Calculated properties

compound & space group & system & method & remark & result \\
\hline
alpha-quartz SiO$_{2}$ & No. 154 & B-for-Si substitution adjacent to H at an interstitial site, charge 0, atom: O with 1 H at 0.97 Å and 1 Si at 1.63 Å, 1.0 Å from the defect & r2SCAN & - & O Bader charge q (ground state) -1.48 e; defect-induced change in the Bader charge on oxygen 0.14 e \\
hydroxylated monoclinic HfO2(-111), with 2.3 terminal OH and 2.3 bridging OH per nm² & - & surface O atom (bonded to H and Hf, and to Al of the adsorbate; donating an H bond to O; level with the adsorbate-free surface's top heavy atom) beside intact adsorbed AlMe2Cl, coverage 0.76 per nm² & r²SCAN on r²SCAN+rVV10 geometries & - & ground-state q$_{Bader}$(O) -1.48 e; final-state Bader charge of O, including the core-hole charge -1.06 e \\
InGaZnO$_{4}$ & No. 10 & Si-for-Ga substitution adjacent to a missing Zn atom, row-ordered Ga/Zn, charge state -1 & r2SCAN & - & Bader charge of one O atom 3.1 Å from the defect center -1.30 e; Bader charge of one O atom 3.2 Å from the defect center (lower value of the 2 types at that distance) -1.51 e; Bader charge on a single O atom at 3.2 Å from the defect centre, the higher of 2 distinct values there -1.29 e; Bader charge of one O atom 3.6 Å from the defect center -1.27 e; Bader charge of one Ga atom 3.6 Å from the defect center 1.93 e; Bader charge of one Ga atom 4.3 Å from the defect center 1.94 e \\
clean α-Al$_{2}$O$_{3}$(0001) & - & surface O atom (bonded to 5 Al; 2.1 Å below the adsorbate-free surface's top heavy atom; one of 3 alike) beside the adsorbed product of the step SiMe2(NMe2)2 → SiMe2(NMe2)* + NMe2*, 0.73 nm⁻² coverage & r²SCAN on r²SCAN+rVV10 geometries & the product may have lower forms & ground-state q$_{Bader}$(O) -1.70 e; final-state Bader charge of O, including the core-hole charge -0.99 e; initial-state ΔBE(O 1s) range across like atoms (max − min) 0.30 eV \\